Calculated properties

Task: estimate the r²SCAN+rVV10 result for the reaction PH2* → PH* + H* (decomposition of an adsorbed fragment; the group's H moves to a surface Sb atom that is three or more bonds from its site, and its P atom bonds to a surface Ga atom that is two bonds from its site) at two bonded surface atoms (Ga-PH2 and Sb-H) on GaSb (110) surface, otherwise clean (lateral cell area of 1.58 nm²) (remark: the surface rearranged as it relaxed).
Answer: R(H-Sb) in the transition-state geometry, new bond 1.80 Å, R(P-Ga) in the transition-state geometry, new bond 2.31 Å, transition-state interatomic distance of the P–H bond broken in the reaction 2.12 Å and lower bound on ν‡ (imaginary mode, absolute value) 431 1/cm